DFT results

Q: What does r2SCAN give for MgAg3Ga2 (Pmmn)?
A: The K_0 is 82 GPa.

Q: What does r2SCAN give for SrNiC₂ (P4₁)?
A: The K_0 is 111 GPa.

Q: What does r²SCAN+rVV10 give for Sc₂BiTe (P6̄m2)?
A: The K_0 is 67 GPa.

Q: What does r2SCAN give for Tl₂Ta₄O₁₁ (C2/c)?
A: The K_0 is 182 GPa.

Q: What does r2SCAN give for Ca2LuSe2S (P-3m1)?
A: The K_0 is 67 GPa.

Task: estimate the r2SCAN result for AgNbO3 (Pmc21).
Answer: K_0 136 GPa

Q: What does r2SCAN give for MnNi₄Be₃ (P4/mmm)?
A: The K_0 is 184 GPa.

Task: estimate the r2SCAN result for Ta5IrSi2 (I4/mcm).
Answer: K_0 240 GPa